B diffusion along the Σ7 (21-30)[0001] symmetric tilt grain boundary in hcp Ru; r2SCAN (remark: this method missed its lab check); activation energy including any defect formation (along [0001]) 1.12 eV; activation energy including any defect formation (along [4-510]) 2.27 eV; activation energy in the easiest direction minus the bulk's -0.63 eV; activation energy in the easiest direction minus the bulk's, plus the segregation energy -2.59 eV
Ag diffusing along the Σ11 (113)[1-10] STGB of fcc Ir; r2SCAN (remark: this method missed its lab check); activation energy including any defect formation (along [1-10]) 2.77 eV; activation energy including any defect formation (along [33-2]) 3.76 eV; activation energy in the easiest direction minus the bulk's -1.27 eV; activation energy in the easiest direction minus the bulk's, plus the segregation energy -1.71 eV